1. alpha-GaN, defect pair of a nitrogen self-interstitial and a scandium dopant on a gallium site, total spin moment of 2 μB in the +1 charge state and 1 μB in the 0 charge state: hybrid DFT (HSE06) E(+1/0) - E_VBM 1.39 eV, E_CBM - E(+1/0) 1.82 eV
2. amorphous InGaZnO4 with 6.9 OH groups/nm², N atom (in C12H33HfN4; bonded to 2 C and Hf; one of 2 alike) of reacted Hf(NEtMe)4 (turned into C12H33HfN4 (with H from the slab, on Ga and O)), adsorbed at a surface density of 0.43 × 10¹⁴ per cm²: HSE06 ΔSCF on r2SCAN+rVV10 geometries (remark: not checked against measurements; one small patch, and a learned potential made the glass; the surface is metastable, as it has a lower form; other products may be lower) change in N 1s binding energy from its value for N bonded to 2 C and one Hf in tetrakis(ethylmethylamido)hafnium(IV) vapour -0.73 eV